DFT results

crystal & space group & functional & average volume per atom [Å³/atom] \\
\hline
ZnWN2 & P63mc & r²SCAN & 10.5 \\
Li7BiS2 & I4/mmm & r²SCAN+rVV10 & 16.7 \\